{"formula": "VNb6In", "sg": "Pm-3", "xc": "SevenNet-0 (machine-learned potential)", "E_form [eV per atom]": 0.07}
{"formula": "Mg3Hf3Cu3ZnIn2", "sg": "Imm2", "xc": "AM05", "remark": "doubtful: it includes the strain energy of another functional's geometry", "E_form [eV per atom]": -0.07}
{"formula": "Pd4Se7S", "sg": "P3m1", "xc": "rVV10", "E_form [eV per atom]": -0.27}
{"formula": "NaAgMgSiTe4", "sg": "I-4", "xc": "r²SCAN", "E_form [eV per atom]": -0.55}